Simulation summary

With DFT-r2SCAN, we obtain for BaSrHfNbO6 (F-43m, #216) a bulk modulus B of 179 GPa. With r2SCAN+rVV10, we obtain for CsCu2ZnGe (P4/nmm, #129) a bulk modulus B of 21 GPa. With DFT-r2SCAN, we obtain for Zr9Sn3C8 (R-3m, #166) a bulk modulus B of 173 GPa. With DFT-r2SCAN, we obtain for La2Ru3Ge5 (Ibam, #72) a bulk modulus B of 138 GPa.